DFT results

Y$_{5}$Si$_{3}$ (#193), palladium on the yttrium site (Pd$_{Y}$) (15-fold site), 1 in every 20 substituted | BEEF-vdW (remark: doubtful: it includes the strain energy of another functional's geometry) | substitution energy 1.23 eV
Y2AgZn4Al3 (C222), Mg substituting for Zn (site 2 of 3), 1 in 12 | r2SCAN meta-GGA | substitution energy 0.66 eV
rhombohedral FeBiO$_{3}$ (#161), manganese on the bismuth site (Mn$_{Bi}$), 1 in every 6 substituted | HSE06 hybrid DFT (remark: doubtful: it includes the strain energy of another functional's geometry) | substitution energy -0.03 eV
GaIn$_{3}$P$_{2}$As$_{2}$ (#160), antimony on the arsenic site (Sb$_{As}$) (site 3 of 4), 1 in every 12 substituted | mBEEF (remark: doubtful: it includes the strain energy of another functional's geometry) | substitution energy 0.73 eV
Ni$_{5}$PtMn$_{2}$ (#55), gold on the platinum site (Au$_{Pt}$), 1 in every 4 substituted | SevenNet-0 (machine-learned potential) | substitution energy 0.79 eV
Hf$_{4}$N$_{3}$ (#160), niobium on the hafnium site (Nb$_{Hf}$) (site 2 of 4), 1 in every 16 substituted | PET-OMat-S (machine-learned potential) | substitution energy 0.76 eV
InIr$_{4}$Ca$_{2}$Ge$_{3}$ (#21), nickel on the iridium site (Ni$_{Ir}$) (site 1 of 3), 1 in every 12 substituted | r2SCAN+rVV10 | substitution energy 0.63 eV
Pt$_{2}$La$_{2}$Ge$_{3}$ (#11), yttrium on the lanthanum site (Y$_{La}$) (9-fold site), 1 in every 8 substituted | r2SCAN+SOC (remark: doubtful: it includes the strain energy of another functional's geometry) | substitution energy 0.48 eV
chalcopyrite ZnSnAs2 (I-42d), Cd substituting for Zn, 1 in 8 | r2SCAN meta-GGA | substitution energy 0.35 eV
GaRh$_{2}$Hf (#123), palladium on the rhodium site (Pd$_{Rh}$), 1 in every 16 substituted | DFT (PBEsol) | substitution energy 0.69 eV
LiSrBO3 (P21/c), Ga substituting for B, 1 in 4 | DFT (PBEsol) | substitution energy 3.73 eV
Y2TeS (R3m), Se substituting for Te, 1 in 13 | PET-OMAD-S (machine-learned potential) | substitution energy -0.65 eV
Zn$_{3}$Si$_{3}$WO$_{12}$ (#146), lithium on the zinc site (Li$_{Zn}$), 1 in every 6 substituted | OFR2 (remark: doubtful: it includes the strain energy of another functional's geometry) | substitution energy 0.65 eV
Rb2NaMnO4 (P21/m), N substituting for O (site 1 of 3), 1 in 16 | BEEF-vdW (remark: doubtful: it includes the strain energy of another functional's geometry) | substitution energy 3.55 eV
In7GaSe6S2 (Pm), Cl substituting for S (site 2 of 2), 1 in 4 | HSE06+D3(BJ) | substitution energy 0.93 eV
SrGeP2O8 (C2/m), Ga substituting for Ge, 1 in 4 | DFT (PBEsol) | substitution energy 1.20 eV
α-SnS (#62), arsenic on the tin site (As$_{Sn}$), 1 in every 16 substituted | SevenNet-l3i5 (machine-learned potential) | substitution energy 1.02 eV
FeMoV$_{2}$ (#123), copper on the iron site (Cu$_{Fe}$), 1 in every 8 substituted | DFT-LDA (remark: doubtful: it includes the strain energy of another functional's geometry) | substitution energy 0.95 eV
MgHg3Zn2Te6 (P3m1), Al substituting for Hg (site 1 of 3), 1 in 9 | r2SCAN meta-GGA (remark: doubtful) | substitution energy -0.15 eV
chalcopyrite SnCdP$_{2}$ (#122), bismuth on the phosphorus site (Bi$_{P}$), 1 in every 16 substituted | MS1 (remark: doubtful: it includes the strain energy of another functional's geometry) | substitution energy 0.83 eV
ZrHf$_{3}$Se$_{3}$Te$_{5}$ (#156), bismuth on the tellurium site (Bi$_{Te}$) (site 1 of 5), 1 in every 20 substituted | HSE06+D3(BJ) | substitution energy 1.74 eV
SnCuSb (#216), cadmium on the copper site (Cd$_{Cu}$), 1 in every 8 substituted | r2SCAN meta-GGA (remark: doubtful) | substitution energy 0.48 eV
Nb$_{2}$TaGe$_{2}$ (#127), arsenic on the germanium site (As$_{Ge}$), 1 in every 12 substituted | DFT (PBEsol) | substitution energy 0.21 eV
Ir$_{2}$SrP$_{2}$ (#145), nickel on the iridium site (Ni$_{Ir}$) (site 2 of 2), 1 in every 18 substituted | BEEF-vdW (remark: doubtful: it includes the strain energy of another functional's geometry) | substitution energy 0.56 eV
Ge$_{6}$Si$_{5}$C$_{3}$ (#8), phosphorus on the carbon site (P$_{C}$) (next to 4 Ge), 1 in every 6 substituted | PET-OMat-S (machine-learned potential) | substitution energy -1.46 eV
AlIn$_{3}$N$_{3}$P (#156), oxygen on the nitrogen site (O$_{N}$) (next to 1 Al), 1 in every 12 substituted | r2SCAN meta-GGA | substitution energy -2.00 eV
Mo$_{3}$TaGe$_{4}$Si$_{4}$ (#6), arsenic on the silicon site (As$_{Si}$) (next to 3 Ge, 3 Mo, 2 Si and 2 Ta), 1 in every 8 substituted | DFT (PBEsol) | substitution energy 0.09 eV
A15 InNb$_{3}$, titanium on the niobium site (Ti$_{Nb}$), 1 in every 24 substituted | BEEF-vdW (remark: doubtful: it includes the strain energy of another functional's geometry) | substitution energy -0.19 eV
Al$_{2}$BP$_{2}$As (#119), antimony on the phosphorus site (Sb$_{P}$), 1 in every 18 substituted | PET-OMAD-S (machine-learned potential) | substitution energy 1.14 eV
SnMg$_{3}$Se$_{4}$ (#121), copper on the tin site (Cu$_{Sn}$), 1 in every 5 substituted | DFT (PBEsol) | substitution energy -0.02 eV
Ba2LaTaO6 (R-3), Lu substituting for Ta, 1 in 4 | r2SCAN meta-GGA (remark: doubtful) | substitution energy 4.42 eV
AlB2-type MgB2 (P6/mmm), Nb substituting for Mg, 1 in 8 | DFT (PBEsol) | substitution energy -1.70 eV